PET-OMat-S+D3(BJ) (machine-learned potential) gives trigonal TiSnS₃Se in P3m1, #156 (-4.5% biaxial strain parallel to (0001)) an energy relative to the unstrained cell of 43.12 meV/atom and a mean in-plane stress, positive in tension of -7.614 GPa.

PET-OMat-S (machine-learned potential) predicts that orthorhombic RuCoNi₂Si₈ in Cmmm, #65 (ε_biax = +2.25% in the (001) plane, all other strains zero) has an energy relative to the unstrained cell of 13.99 meV/atom and a mean in-plane stress, positive in tension of 6.841 GPa.

DFT (PBE) gives monoclinic ordered Cd₀.₆Hg₀.₂Mg₀.₁Zn₀.₁Te in Pm, #6 (-2% biaxial strain parallel to (001)) an energy relative to the unstrained cell of 6.452 meV/atom and a mean in-plane stress, positive in tension of -1.402 GPa.

DFT (PBE) gives rhombohedral ordered Sn₀.₅Ge₀.₅Se in R-3m, #166 (-1% biaxial strain parallel to (0001)) an energy relative to the unstrained cell of 1.432 meV/atom and a mean in-plane stress, positive in tension of -0.911 GPa.